{"compound": "B2La4N5", "space_group": "C2/m, No. 12", "system": "neutral missing lanthanum atom (v_{La}) (10-fold site), 33-atom supercell, referenced to the pure elements", "method": "SevenNet-l3i5 (machine-learned potential)", "defect formation enthalpy ΔH_f [eV]": 3.57}
{"compound": "Ga3In5P6Sb2", "space_group": "Fmm2, No. 42", "system": "neutral interstitial copper atom (Cu_{i}), 32-atom supercell, referenced to the pure elements", "method": "GAM", "remark": "doubtful: it includes the strain energy of another functional's geometry", "defect formation enthalpy ΔH_f [eV]": 2.02}
{"compound": "Au4Cu3NiSn4", "space_group": "Pmmm, No. 47", "system": "neutral antisite tin on the copper sublattice (Sn_{Cu}) (site 3 of 3), 24-atom supercell, referenced to the pure elements", "method": "PET-OMAD-S (machine-learned potential)", "defect formation enthalpy ΔH_f [eV]": 1.07}
{"compound": "Ag2Au4Ca", "space_group": "I4/mmm, No. 139", "system": "neutral silver self-interstitial (Ag_{i}), 28-atom supercell, referenced to the pure elements", "method": "TM", "remark": "doubtful: it includes the strain energy of another functional's geometry", "defect formation enthalpy ΔH_f [eV]": 2.23}
{"compound": "CaCu2Bi2O4Se2", "space_group": "I4/mmm", "system": "neutral Se vacancy, 33-atom cell, from the pure elements", "method": "rVV10", "defect formation enthalpy ΔH_f [eV]": 1.41}
{"compound": "Ga6In2N7Sb", "space_group": "Pm, No. 6", "system": "neutral indium self-interstitial (In_{i}), 32-atom supercell, referenced to the pure elements", "method": "PBEsol", "defect formation enthalpy ΔH_f [eV]": 0.36}
{"compound": "Ge2Mn2Y", "space_group": "I4/mmm, No. 139", "system": "neutral missing yttrium atom (v_{Y}), 25-atom supercell, referenced to the pure elements", "method": "LDA", "remark": "doubtful: it includes the strain energy of another functional's geometry", "defect formation enthalpy ΔH_f [eV]": 4.45}
{"compound": "Cu3La2MgZn4", "space_group": "P-4m2, No. 115", "system": "neutral antisite copper on the magnesium sublattice (Cu_{Mg}), 40-atom supercell, referenced to the pure elements", "method": "LDA", "remark": "doubtful: it includes the strain energy of another functional's geometry", "defect formation enthalpy ΔH_f [eV]": 0.42}
{"compound": "AuNi2Sn2", "space_group": "P3m1, No. 156", "system": "neutral antisite nickel on the gold sublattice (Ni_{Au}), 30-atom supercell, referenced to the pure elements", "method": "r2SCAN", "defect formation enthalpy ΔH_f [eV]": 0.12}
{"compound": "La3Zn2Sn2", "space_group": "Immm", "system": "neutral Sn vacancy, 35-atom cell, from the pure elements", "method": "HSE06", "remark": "doubtful: it includes the strain energy of another functional's geometry", "defect formation enthalpy ΔH_f [eV]": 3.25}
{"compound": "Pb4Se5Sn2Te", "space_group": "P3m1, No. 156", "system": "neutral antisite selenium on the tin sublattice (Se_{Sn}) (site 2 of 2), 36-atom supercell, referenced to the pure elements", "method": "HSE06", "remark": "doubtful: it includes the strain energy of another functional's geometry", "defect formation enthalpy ΔH_f [eV]": 1.71}
{"compound": "Au3Pt", "space_group": "Pmmm, No. 47", "system": "neutral antisite platinum on the gold sublattice (Pt_{Au}) (next to 8 Au and 4 Pt), 32-atom host supercell, Pt-rich regime", "method": "AM05", "remark": "doubtful: it includes the strain energy of another functional's geometry", "defect formation enthalpy ΔH_f [eV]": 0.28}
{"compound": "UV2", "space_group": "Fd-3m, No. 227", "system": "neutral missing uranium atom (Va_{U}), 24-atom host supercell, V-rich regime", "method": "TM", "defect formation enthalpy ΔH_f [eV]": 5.50}
{"compound": "Ga2Rh2Sr", "space_group": "I4/mmm, No. 139", "system": "neutral interstitial nitrogen atom (N_{i}), 25-atom supercell, referenced to the pure elements", "method": "r²SCAN+SOC", "remark": "doubtful: it includes the strain energy of another functional's geometry", "defect formation enthalpy ΔH_f [eV]": 0.46}
{"compound": "CsSc3Cu2Te6", "space_group": "C2/m", "system": "neutral Cu-on-Sc antisite (6-fold site), 36-atom cell, from the pure elements", "method": "HSE06", "remark": "doubtful: it includes the strain energy of another functional's geometry", "defect formation enthalpy ΔH_f [eV]": 4.78}
{"compound": "HgTe6Zn5", "space_group": "P-4m2, No. 115", "system": "neutral missing tellurium atom (v_{Te}) (site 2 of 3), 24-atom supercell, referenced to the pure elements", "method": "PBEsol", "defect formation enthalpy ΔH_f [eV]": 2.74}